DFT results

We ran WC on Bi2 Ca1 Mg2 (#164) and found that its me* is 0.04 mₑ.